Simulation summary

Zr2TaC3 (C2/m, #12)
functional: isotropic Eliashberg theory in r²SCAN
superconducting T_c within the isotropic approximation to Eliashberg theory: 1.9 K

YAu2Si2 (I4/mmm, #139)
functional: isotropic Eliashberg theory in PBEsol
superconducting T_c within the isotropic approximation to Eliashberg theory: 0.0 K

rock-salt YS
functional: isotropic Eliashberg theory in PBEsol
superconducting T_c within the isotropic approximation to Eliashberg theory: 2.5 K
lab value: superconducting temperature = 1.9 K (NaCl type, 10% vacancies)

MgSc2S3 (P-3m1, #164)
functional: isotropic Eliashberg theory in r²SCAN
superconducting T_c within the isotropic approximation to Eliashberg theory: 2.5 K